First-principles data

BaSrCa2Li in P4/mmm, at the lattice parameters of BaSrCa2Cu by HSE12 -> calculated band gap 0.0 eV
Ga2SnPbSe2 in Cm, on the lattice of Ga2SnGeSe2 by DFT (LDA) -> calculated band gap 0.0 eV
Ta2NbC3 in P4/nmm by r2SCAN+SOC -> calculated band gap 0.0 eV
ditantalum pentoxide in Pmmn, (100) biaxial strain, ε∥ = +1.6%, ε⊥ = 0 by DD-r2SCANH -> calculated band gap 4.8 eV [experimental value: unstrained Ta2O5 (phase not stated): band gap 4.0 eV (approximate)]
Al2SbBi in P-4m2 by DFT-HSE06 -> calculated band gap 1.2 eV
ScAl2N3 in I-4m2, -2.25% uniaxial deformation along [100], cell otherwise fixed by DFT-HSE06 -> calculated band gap 3.5 eV
MgZn2S3 in P-4m2 by evGW0@PBEsol -> calculated band gap 3.9 eV
Ba2Ir2Zn in Immm by DFT (LDA) -> calculated band gap 0.0 eV
Cs4ZnAs2 in R-3m by mBJ -> calculated band gap 2.0 eV
CaRu2S5O in Cm by DFT-HSE06 -> calculated band gap 0.0 eV
Cu2HgSiSeS2Te in Cm, -0.5% uniaxial strain along [100] by DFT-PBEsol -> calculated band gap 0.3 eV
chalcopyrite CuBSe2, (100) biaxial strain, ε∥ = -4.5%, ε⊥ = 0 by TASK -> calculated band gap 1.8 eV
Mg2CoPtSb2 in P-4m2 by HISS -> calculated band gap 0.0 eV
LaRh2NiB in P4/mmm by r2SCAN-L -> calculated band gap 0.0 eV
dolomite-type CdMgC2O6 in R-3 by HSEsol -> calculated band gap 5.7 eV
TlSbF4 in C2, (001) in-plane biaxial strain of +1% by HISS -> calculated band gap 5.9 eV